1. Zn5InTe6 in R3m: r2SCAN meta-GGA density 5.75 g/cm³, energy above competing phases 53 meV/atom, cohesive energy 2.45 eV/atom, states at Fermi level 0.15 per eV per atom
2. Au1 Hg1 Nb4 W2 in Pmma, #51: r2SCAN meta-GGA density 13.40 g/cm³, energy above competing phases 120 meV/atom, cohesive energy 5.67 eV/atom, states at Fermi level 0.59 per eV per atom
3. B4 Co6 Hf1 Sc1 in Pmmm, #47: r2SCAN meta-GGA density 8.55 g/cm³, energy above competing phases 34 meV/atom, cohesive energy 5.76 eV/atom, states at Fermi level 0.37 per eV per atom
4. Ge1 Hg1 Mg1 Te4 in I-4, #82: r²SCAN+rVV10 density 5.86 g/cm³, energy above competing phases 31 meV/atom, cohesive energy 2.70 eV/atom
5. Ba3 Ca1 Mg1 N6 Si2 in P-1, #2: r2SCAN meta-GGA density 4.72 g/cm³, energy above competing phases 23 meV/atom, cohesive energy 4.87 eV/atom
6. CaCuMnO4 in Pmc21: r²SCAN+U density 5.15 g/cm³, energy above competing phases 73 meV/atom
7. Al2SbAs in P-4m2: r²SCAN+rVV10 density 4.04 g/cm³, energy above competing phases 24 meV/atom, cohesive energy 3.73 eV/atom
8. ZrSiO in Cmcm: r2SCAN meta-GGA density 5.22 g/cm³, energy above competing phases 330 meV/atom, cohesive energy 6.27 eV/atom, states at Fermi level 0.18 per eV per atom
9. Zn7PtTa16O48 in C2/m, no spin: r²SCANh density 8.67 g/cm³
10. Ag6 Au1 Bi5 Cl36 Cs12 in C2/m, #12: HSEsol density 4.33 g/cm³, energy above competing phases 10 meV/atom
11. Ca1 O5 Zr2 in Cmcm, #63: r2SCAN meta-GGA density 4.26 g/cm³, energy above competing phases 36 meV/atom, cohesive energy 7.06 eV/atom
12. Ba1 Ir2 Sb2 in C2/c, #15: r²SCAN+rVV10 density 10.24 g/cm³, energy above competing phases 60 meV/atom, cohesive energy 5.17 eV/atom, states at Fermi level 0.38 per eV per atom
13. Ba2SnB6O6S6 in R-3: r2SCAN meta-GGA density 2.89 g/cm³, energy above competing phases 61 meV/atom, cohesive energy 5.60 eV/atom
14. Dy1 In1 S2 in R-3m, #166: r²SCAN+rVV10 density 5.64 g/cm³, energy above competing phases 72 meV/atom
15. Be3 Cu2 Ni2 Si1 in Pn-3m, #224: r2SCAN meta-GGA density 6.39 g/cm³, energy above competing phases 46 meV/atom, cohesive energy 4.42 eV/atom, states at Fermi level 0.33 per eV per atom
16. Fe3 Mn1 Si2 Ti2 in R3m, #160: r2SCAN meta-GGA density 6.82 g/cm³, energy above competing phases 57 meV/atom, cohesive energy 4.95 eV/atom, states at Fermi level 0.51 per eV per atom
17. AgMg2InTe4 in I-42m: r²SCAN+rVV10 density 4.86 g/cm³, energy above competing phases 9 meV/atom, cohesive energy 3.10 eV/atom
18. β-V2O5: r²SCAN+U+rVV10 density 3.88 g/cm³, energy above competing phases 26 meV/atom [observed: V2O5 (rhombic, Pmmn): density = 3.357 g/cm³ (291 K)]
19. Mo2 Si2 Te7 in C2, #5: r²SCAN+rVV10 density 5.69 g/cm³, energy above competing phases 32 meV/atom, cohesive energy 3.75 eV/atom
20. Mn9Pt2B8 in I-4m2: r2SCAN meta-GGA density 8.86 g/cm³, energy above competing phases 39 meV/atom, cohesive energy 5.20 eV/atom, states at Fermi level 0.25 per eV per atom
21. Au5Al6O12 in P2/m: r2SCAN meta-GGA density 8.58 g/cm³, energy above competing phases 22 meV/atom, cohesive energy 5.33 eV/atom, states at Fermi level 0.22 per eV per atom
22. Ca2 Hf1 O6 Ti1 in P21/c, #14: r2SCAN meta-GGA density 5.62 g/cm³, energy above competing phases 12 meV/atom, cohesive energy 6.77 eV/atom
23. C1 Mg2 Zr2 in P-3m1, #164: r2SCAN meta-GGA density 4.05 g/cm³, energy above competing phases -1 meV/atom, cohesive energy 4.93 eV/atom, states at Fermi level 0.51 per eV per atom
24. Ir1 Os1 Ta1 in Pnma, #62: r2SCAN meta-GGA density 20.11 g/cm³, energy above competing phases 194 meV/atom, cohesive energy 8.05 eV/atom, states at Fermi level 0.78 per eV per atom